Calculated properties

Measurements on unstrained ZnGeN2 (Pna21) find a band gap of 3.4 eV (photoluminescence). At the HSE06@PBE level, ZnGeN$_{2}$ (zinc germanium nitride) (R$\bar{3}$m) (+1.5% biaxial strain in the (10-10) plane) shows a calculated smallest direct gap of 1.718 eV.
At the DFT-PBEsol level, SnSi$_{3}$CGe$_{3}$ (Pmm2) shows a ΔH$_{f}$ of 0.19 eV atom⁻¹.
At the rev-vdW-DF2 level, MgSn3O4 (P4mm) shows a directional harmonic mean hole mass ⟨1/m$_{h}$*⟩⁻¹ of 1.002 mₑ.
According to DFT-PBE, a two-dimensional (2D) nanosheet of Sc$_{2}$Se$_{2}$Te (+1.5% biaxial strain in its plane) (remark: doubtful) has a VBM depth below vacuum of 5.58 eV.